First-principles data

According to PBEsol, Ga2AsSb (P3m1, trigonal) has a volume per atom of 25.6 Å³/atom.
According to r2SCAN+D3(BJ), In3GaSe3S (P3m1) (-1% biaxial strain in the (0001) plane) has a strain energy of 1.705 meV atom⁻¹ and a half-trace of the in-plane stress tensor (compression negative) of -1.004 GPa.
At the EAM (force field) level, CoAgCu2 (P2/m, monoclinic) shows a lowest zone-centre optic mode frequency (negative when imaginary) of 50.78 cm^-1.
At the PBE level, Ta2W3NbC6 (Cm, monoclinic) shows an electronic density of states near the Fermi level (within about 0.4 eV) of 0.499 states/eV per atom.
At the LDA level, Co4InTl (P-6m2, hexagonal) shows a volume per atom of 13.3 Å³/atom.
According to LDA, Bi2Pd (I4/mmm, tetragonal) (-1.2% biaxial strain in the (001) plane) has an electronic density of states near the Fermi level (within about 0.2 eV) of 0.401 states/eV per atom, an average band velocity magnitude at EF of 9.012 10⁵ m/s, a strain energy of 2.778 meV atom⁻¹ and a half-trace of the in-plane stress tensor (compression negative) of -1.439 GPa.
At the PET-OMat-S (machine-learned potential) level, SnGeSi10 (Cm, monoclinic) shows an elastic-constant Debye temperature TD of 493.3 K.
At the PBEsol level, PbGe2 (P3m1, trigonal) shows a D_calc of 7.016 g/cm^3, a mean nearest-neighbour (NN) spacing of 2.591 angstrom, a lattice parameter a of 4.024 angstrom, a lattice constant c of 23.79 angstrom and a mean bond length between the Pb site and its 4 nearest neighbours of 3.024 angstrom.